DFT results

## (101)-oriented α-cristobalite SiO₂ with a single-silanol surface concentration of 4.9 × 10¹⁴ cm⁻², C atom (in C10H10LaO3; bonded to H and 2 C; C-C 1.38 to 1.49 Å) of the adsorbed product of the step O-La(C5H5)2* + O3 → O-La(C5H5)(C5H5O3)* (earlier: LaCp3 binds at O-H and loses Cp as CpH), coverage 0.61 × 10¹⁴ cm⁻²
PBEsol ΔSCF on r2SCAN+rVV10 geometries results
remark: not checked against measurements; the product may have lower forms; less sure, as electrons probably drifted into a level that the hole pulls down
core-level C 1s binding-energy shift (relative to C bonded to H, 2 C and La in gaseous LaCp3): -1.00 eV

## hydroxylated monoclinic HfO2(-111), with 2.3 terminal OH and 2.3 bridging OH per nm², C atom (in C9H17HfN2O3; bonded to H, 2 C and Hf; C-C 1.38 to 1.42 Å, C-Hf 2.52 Å) of the adsorbed product of the step O-Hf(C5H5)(NMe2)2* + O3 → O-Hf(NMe2)2(C5H5O3)* (earlier: HfCp(NMe2)3 binds at O-H and loses NMe2 as HNMe2), coverage 0.76 per nm²
PBEsol ΔSCF on r2SCAN+rVV10 geometries results
remark: not checked against measurements; the product may have lower forms
C 1s core-level shift (CLS) referenced to the C atom with H, 2 C and Hf neighbors in an isolated HfCp(NMe2)3 molecule: 0.00 eV

## 4H-SiC with SiO₂ films on its polar faces (model 4), C atom (bonded to 1 N at 1.43 Å and 3 C at 1.64 to 1.69 Å; bonded to the added N; 0.9 Å into the 4H-SiC from the interface at the Si face (0001) of 4H-SiC) at a regular C-C bond with added NH (charge 0; 0.1 Å into the 4H-SiC from the interface at the Si face (0001) of 4H-SiC) in a stack
HSE06 ΔSCF results
remark: atoms' shifts narrowly missed their lab check; one small model of the interface; a bond of the stack has broken; the named bond stays whole, and another breaks
ΔBE (C 1s, same atom, with defect minus without): 0.89 eV

## F-terminated amorphous Al₂O₃ (7.2 F nm⁻²), C atom (bonded to 2 C and F; one of 2 alike) of intact adsorbed hexafluorobutadiene, coverage 0.90 × 10¹⁴ cm⁻²
HSE06 ΔSCF on r2SCAN+rVV10 geometries results
remark: not checked against measurements; one small patch, and a learned potential made the glass; the surface is metastable, as it has a lower form
C 1s BE shift referenced to C bonded to 2 C and F in gas-phase C₄F₆: 0.17 eV

## bare β-Si3N4(0001), C atom (bonded to 3 H and N; C-N 1.49 Å) of intact adsorbed Hf(NEtMe)4, coverage 0.67 per nm²
PBEsol ΔSCF on r2SCAN+rVV10 geometries results
remark: not checked against measurements; the surface is metastable, as it has a lower form; partly dissociated, with a bond stretched by over 18%
core-level shift of C 1s, referenced to C bonded to 3 H and N in isolated Hf(NEtMe)4, mean of 4 such atoms: -0.36 eV

## hydroxylated m-ZrO₂(-111) at a bridging OH coverage of 4.5 nm⁻², C atom (in C6H4N3; bonded to H and 2 C; one of 4 alike) of reacted benzotriazole (split into C6H4N3 (on Zr) and H (on O)), coverage 0.75 × 10¹⁴ cm⁻²
PBEsol ΔSCF on r2SCAN+rVV10 geometries results
remark: not checked against measurements; other products may be lower
core-level C 1s binding-energy shift (relative to C bonded to H and 2 C in gaseous benzotriazole, a mean over 4 such atoms): -1.02 eV

## adsorbate-free cubic-phase TaN(100) with structural distortion, C atom (bonded to O and Co; one of 2 alike) of intact adsorbed dicobalt hexacarbonyl tert-butylacetylene, coverage 0.65 × 10¹⁴ cm⁻²
PBEsol ΔSCF on r2SCAN+rVV10 geometries results
remark: not checked against measurements; the thin slab distorts; the surface is metastable, as it has a lower form; a lower magnetic state wasn't used; partly dissociated, with a bond stretched by over 18%; the slab is probably too thin, so it may be 0.4 eV off
core-level C 1s binding-energy shift (relative to C bonded to O and Co in gaseous CCTBA, a mean over 6 such atoms, after adding the adsorbate-free surface's work function): -3.62 eV